Calculated properties

Compound, Symmetry, Method, Result
intermetallic LiIrIn2, Fm-3m, PET-OMAD-S (machine-learned potential), isotropic shear modulus μ (Hill approximation) 37.86 GPa; Hill-averaged Young's modulus 101.9 GPa; C11 129.1 GPa; C12 100.1 GPa; C44 70.37 GPa; ν_VRH 0.345
La2OTe2, Ibam, PBEsol, isotropic shear modulus μ (Hill approximation) 23.59 GPa; Hill-averaged Young's modulus 62.96 GPa; ν_VRH 0.335; vL (polycrystal) 3.763 km/s; polycrystalline transverse sound velocity 1.876 km/s; θD from elastic constants 208.4 K
Ta5VC6, P-3m1, PET-OMat-S (machine-learned potential), isotropic shear modulus μ (Hill approximation) 181.2 GPa; Hill-averaged Young's modulus 455.3 GPa; C11 537.5 GPa; C12 182.6 GPa; C13 212.1 GPa; C33 509.1 GPa
InGa2BAs4, Cm, PET-OMat-S (machine-learned potential), isotropic shear modulus μ (Hill approximation) 37.66 GPa; Hill-averaged Young's modulus 94.45 GPa; ν_VRH 0.254; empirically estimated Vickers hardness 5.687 GPa; vL (polycrystal) 4.673 km/s; polycrystalline transverse sound velocity 2.684 km/s